When acetic acid adsorbed on bare Pt(111) slab (1.07 nm² cell) is calculated with r2SCAN+rVV10 (remark: its electronic state is in doubt), the minimum interatomic distance between O of the adsorbed molecule and Pt of the substrate surface is 2.16 Å, the maximum O-H bond elongation upon adsorption is 3 % and the q_Bader of the adsorbed molecule is 0.08 e.